DFT results

Within r²SCAN ΔSCF on r²SCAN+rVV10 geometries, a surface Mo atom (bonded to 10 Mo, and to 2 F of the adsorbate; 0.1 Å above the adsorbate-free surface's top heavy atom) beside reacted hexafluorobutadiene (split into C4F4 (on Mo) and 2 × F (on Mo)) on clean (110) surface of molybdenum (adsorbed at an areal density of 0.89/nm²) (remark: its lab check passed, but had no case like this; other products may be lower) is found to have a core-level Mo 3d5/2 binding energy (from the Fermi level, calibrated to one measured line) of 228.06 eV, a core-level Mo 3d5/2 binding-energy shift (relative to the substrate's own line) of 0.17 eV, an initial-state part of the Mo 3d5/2 shift (relative to the substrate's own line) of 0.33 eV and a final-state (screening) part of the Mo 3d5/2 shift (relative to the substrate's own line) of -0.16 eV.